First-principles data

With r²SCAN+rVV10, we obtain for Sr-doped tetragonal (P42/nmc) Hf₀.₅Zr₀.₅O₂ with Sr on 3.12% of cation sites and compensating vacancies on 1.56% of O sites (clamped to the polar phase's (111) plane at 0% biaxial strain, in its own lowest orientation, one quasi-random Zr16Hf15SrO63 cell) a mean BEC of Sr of 2.60 e, a mean BEC of Hf of 5.27 e, a mean BEC of Zr of 5.39 e and a mean BEC of O of -2.66 e.